Calculated properties

crystal  symmetry  system  method  density of states within about 0.2 eV of the Fermi level [states/eV per atom]
(11-20)-oriented Ti<sub>2</sub>Au<sub>2</sub>C surface  R-3m  10.6 Å thick layer  DFT-PBEsol  0.645